DFT results

Compound & Theory & Remark & Result \\
\hline
the reaction CH3OH* → CH2OH* + H* on Ru(10-15) & RPBE//rev-vdW-DF2 & - & activation barrier from the adsorbed reactant 0.63 eV; energy of the transition state relative to the gas-phase reactant 0.23 eV \\
Mo(OH)(a) → Mo(a) + OH(a) on the (110) face of molybdenum & RPBE//rev-vdW-DF2 & - & activation barrier from the adsorbed reactant 0.31 eV \\
the reaction NCCN* → CCN* + N* on Rh(111) & rev-vdW-DF2 & this method missed its lab check & activation barrier from the adsorbed reactant 0.72 eV \\
reaction Mo((CH3)3CN)2(N(CH3)2)2(NH2)* → Mo((CH3)3CN)2(HN(CH3)2)(N(CH3)2)(NH)* on Mo/N-terminated β-Mo2N(001) & optB88-vdW//rev-vdW-DF2 & the same calculation in rev-vdW-DF2 missed its lab check; the program warned about an electronic state; a much lower path may exist & activation barrier from the adsorbed reactant 2.16 eV \\